Computed values

formula	space group	case	functional	remark	result	observed
ordered Ga0.5Al0.5As	Cm, monoclinic	biaxially strained by -1.6% in the (100) plane	HSE06@PBE	-	theoretical VBM–CBM gap 1.72 eV	-
K3TeF	Pm-3m, cubic	+2.4% (001) biaxial strain, out-of-plane dimension fixed	HSE06@PBE	-	theoretical VBM–CBM gap 3.11 eV	-
PbZnSSe	P3m1	+3% uniaxial strain along [0001], other dimensions held	DFT (LDA)	-	E_strain 1.066 meV per atom; applied uniaxial stress (σ > 0 for tension) 0.453 GPa	-
L12 Fe3Al	Pm-3m	-	DFT-PBE	-	average DOS within approximately ±0.2 eV of the Fermi level 0.500 states/eV per atom; average v_F 2.910 10⁵ m/s; DOS spin polarization near E_F -40.11 %; maximum spin magnetic moment on a single atom 2.346 μ_B	Fe3Al (D03, Fm-3m): ordered moment 2.14 μB (for Fe, the other Fe site, not Fe1)
MgHgSeTe	R3m, rhombohedral	-	DFT-PBE	doubtful: the gap is so narrow that the bands may be inverted	conduction-band effective mass 0.04 m0	-
BaZnSe2	P3m1, trigonal	at 1 gigapascals	DFT-PBE	-	a-axis length 4.413 Å; lattice constant c 7.925 Å; mass per unit volume 4.481 g cm⁻³; mean distance to the closest neighbouring atom 2.632 Å; minimum first-shell coordination distance d_min of Ba 3.002 Å; distance from Ba to its farthest first-shell neighbor 3.201 Å	-
Fe2PtNi	Pmmm, orthorhombic	biaxially strained by +2% in the (001) plane	EAM (force field)	-	mean atomic volume 12.1 Å^3/atom	-
MnFeTe2	P-3m1, trigonal	biaxially strained by +1% in the (0001) plane	DFT-PBEsol	-	magnetic moment 1.21 Bohr magnetons per atom	-